Simulation summary

When an O atom (bonded to 2 Ga; 2.84 Å from the defect) at an O vacancy holding two H (charge 0; as two H on metals; the missing O was bonded to 1 In and 2 Ga; nearest metals Ga at 1.6 Å, Ga at 2.1 Å, In at 2.4 Å, Ga at 3.2 Å and Ga at 3.6 Å) in amorphous In-Ga oxide (In:Ga = 1:5) is calculated with r2SCAN (remark: such values missed their lab check; a learned potential made the glass), the C_Q(¹⁷O) is -4.90 MHz and the EFG asymmetry parameter η is 0.79.